First-principles data

When C2/m AlNbO4(001) on R-3m Bi2Se3(0001) is calculated with r2SCAN+rVV10, the interface separation energy is 0.28 J m-2, the minimum distance across the interface d_min is 3.13 Å and the interfacial dipole is -0.04 eV.
We ran r2SCAN+rVV10 on Li(110) on Pd2Si(10−11) (Fe2P structure) and found that its interfacial distance is 1.07 Å.
We ran r2SCAN+rVV10 on rhombohedral Al2O3(0001)/SrSi6N8(010) and found that its interface separation energy is 2.32 J m-2, its minimum distance across the interface d_min is 1.60 Å and its interfacial dipole is -0.86 eV.
When Co substituting for Ti at the C54-TiSi2(111)/Si(001) interface (impurity sheet density 1.12×10¹⁴ cm⁻²) is calculated with r2SCAN (remark: an idealized interface; this method failed its lab check), the E_seg (bulk C54-TiSi2 → interface) is -1.46 eV and the change in n-type Schottky barrier height (doped − undoped) is 0.14 eV.
We ran r2SCAN+rVV10 on Hf2S(10-10)/cubic TaN(100) and found that its interface separation energy is 2.36 J m-2, its minimum distance across the interface d_min is 2.25 Å and its ΔΦ (Hf2S relative to TaN) is 1.20 eV.
When a hexagonal C(0001)/Cu2GeSe3(010) stack is calculated with r2SCAN+rVV10 with HSE06 band edges (remark: this method failed a lab check: a barrier's change between two metals on one substrate), the Schottky barrier to the conduction band is -0.12 eV and the Schottky barrier to the valence band is 0.60 eV.
We ran r2SCAN on a crystalline Hf gate electrode on amorphous ZrO2, interfacial oxygen 4.5 nm⁻² (remark: a learned potential made the glass) and found that its electrode work function (WF) after interface cleavage is 4.047 eV and its unrelaxed W_sep is 3.750 J m-2.
We ran r2SCAN on a crystalline TaVN2 gate electrode on amorphous HfO2, interfacial oxygen 2 nm⁻² (remark: a learned potential made the glass; this method failed its lab check) and found that its effective work function is 4.321 eV.